Ba4As2Te [Cc], light: 638, lifetime: 1, gap: HSE06, bands: semilocal by HSE06, with r²SCAN's spin-orbit correction -> calculated cell absorber Eg 1.67 eV